First-principles data

Crystal	Symmetry	Theory	Result
La6MoO12	R-3	r²SCAN	average self-force constant of La 199 N/m; average self-force constant of Mo 427 N/m; average self-force constant of O 142 N/m
ReO2F3	P2_1/c	r2SCAN+rVV10	average self-force constant of Re 1162 N/m; average self-force constant of O 377 N/m; average self-force constant of F 183 N/m
ordered AgGaSe0.5S1.5	C2	r²SCAN	average self-force constant of Ag 46 N/m; average self-force constant of Ga 169 N/m; average self-force constant of Se 138 N/m; average self-force constant of S 145 N/m
MgAu2F8	P21/c	r²SCAN	average self-force constant of Mg 162 N/m; average self-force constant of Au 573 N/m; average self-force constant of F 157 N/m